{"compound": "NaSbI4", "space_group": "No. 13", "method": "r2SCAN+rVV10", "bulk modulus K [GPa]": 12}
{"compound": "Sr14Nb6O29", "space_group": "P1", "method": "r2SCAN+rVV10", "bulk modulus K [GPa]": 69}
{"compound": "CsAu2In2", "space_group": "C2/m", "method": "r2SCAN meta-GGA", "bulk modulus K [GPa]": 22}
{"compound": "Ba2ZnS3", "space_group": "No. 62", "method": "r2SCAN meta-GGA", "bulk modulus K [GPa]": 47}
{"compound": "LaPr3Al4O12", "space_group": "R32", "method": "r2SCAN meta-GGA", "bulk modulus K [GPa]": 205}
{"compound": "Ag3BiMg2O6", "space_group": "No. 167", "method": "r2SCAN meta-GGA", "bulk modulus K [GPa]": 112}
{"compound": "V5Ge3B", "space_group": "No. 193", "method": "r2SCAN meta-GGA", "bulk modulus K [GPa]": 134}
{"compound": "YIr3P", "space_group": "No. 107", "method": "r2SCAN meta-GGA", "bulk modulus K [GPa]": 225}
{"compound": "trirutile ZnTa2O6", "method": "r2SCAN meta-GGA", "bulk modulus K [GPa]": 207}
{"compound": "Ti3W13", "space_group": "Amm2", "method": "r2SCAN meta-GGA", "bulk modulus K [GPa]": 272}
{"compound": "Ba3Sn2", "space_group": "P4/mbm", "method": "r2SCAN meta-GGA", "bulk modulus K [GPa]": 24}
{"compound": "Na2LiAu4", "space_group": "R-3m", "method": "r2SCAN meta-GGA", "bulk modulus K [GPa]": 54}
{"compound": "Ir7Pt", "space_group": "No. 225", "method": "r2SCAN+rVV10", "bulk modulus K [GPa]": 378}
{"compound": "Al2(CN2)3", "space_group": "R-3c", "method": "r2SCAN+rVV10", "bulk modulus K [GPa]": 114}
{"compound": "Er2Ir3Sn5", "space_group": "No. 36", "method": "r2SCAN meta-GGA", "bulk modulus K [GPa]": 126}
{"compound": "(CH8N5)(C4N5)", "space_group": "No. 4", "method": "DFT (PBEsol)", "bulk modulus K [GPa]": 7}